| Formula | Space group | Functional | Result |
|---|---|---|---|
| AuFeTe4 | C2/m, monoclinic | r2SCAN+rVV10 | density 8.29 g/cm³ |
| SnCo2Sc2 | C2/c, monoclinic | r2SCAN meta-GGA | states at the Fermi level 0.45 per eV per atom |